* LaSc2Zr in P4/mmm, no. 123: r²SCAN abs. cross section per particle volume (small sphere in water, 400–700 nm) 18 μm²/μm³, abs. cross section per particle volume (small sphere in water, 700–1350 nm) 4.8 μm²/μm³
* Sr3Rh3Ga8 in Immm, no. 71: r²SCAN abs. cross section per particle volume (small sphere in water, 400–700 nm) 18 μm²/μm³, abs. cross section per particle volume (small sphere in water, 700–1350 nm) 5.7 μm²/μm³
* Y3Mg3Pt2Cu in P-62m: r²SCAN abs. cross section per particle volume (small sphere in water, 400–700 nm) 23 μm²/μm³, abs. cross section per particle volume (small sphere in water, 700–1350 nm) 6.1 μm²/μm³
* CoRh2Zn in P4/mmm, no. 123: r²SCAN abs. cross section per particle volume (small sphere in water, 400–700 nm) 13 μm²/μm³, abs. cross section per particle volume (small sphere in water, 700–1350 nm) 3.4 μm²/μm³
* Y6RhCu5 in Cmmm, no. 65: r²SCAN abs. cross section per particle volume (small sphere in water, 400–700 nm) 28 μm²/μm³, abs. cross section per particle volume (small sphere in water, 700–1350 nm) 7.2 μm²/μm³
* CaPd2P in Cmcm, no. 63: r²SCAN abs. cross section per particle volume (small sphere in water, 400–700 nm) 22 μm²/μm³, abs. cross section per particle volume (small sphere in water, 700–1350 nm) 7.8 μm²/μm³
* Ce2Zn6Ge3 in P-62m, no. 189: r²SCAN abs. cross section per particle volume (small sphere in water, 400–700 nm) 9.0 μm²/μm³, abs. cross section per particle volume (small sphere in water, 700–1350 nm) 2.6 μm²/μm³
* NbRuIrPt in Pmmm, no. 47: r²SCAN abs. cross section per particle volume (small sphere in water, 400–700 nm) 6.2 μm²/μm³, abs. cross section per particle volume (small sphere in water, 700–1350 nm) 2.7 μm²/μm³
* Hf4RhZn3 in P4/mmm, no. 123: r²SCAN abs. cross section per particle volume (small sphere in water, 400–700 nm) 15 μm²/μm³, abs. cross section per particle volume (small sphere in water, 700–1350 nm) 4.4 μm²/μm³
* Sr2MgPt4Si3 in P-4m2, no. 115: r²SCAN abs. cross section per particle volume (small sphere in water, 400–700 nm) 27 μm²/μm³, abs. cross section per particle volume (small sphere in water, 700–1350 nm) 6.9 μm²/μm³
* CrPtB in Cmcm, no. 63: r²SCAN abs. cross section per particle volume (small sphere in water, 400–700 nm) 14 μm²/μm³, abs. cross section per particle volume (small sphere in water, 700–1350 nm) 3.1 μm²/μm³
* TiPd6Ag in P4/mmm, no. 123: r²SCAN abs. cross section per particle volume (small sphere in water, 400–700 nm) 11 μm²/μm³, abs. cross section per particle volume (small sphere in water, 700–1350 nm) 3.6 μm²/μm³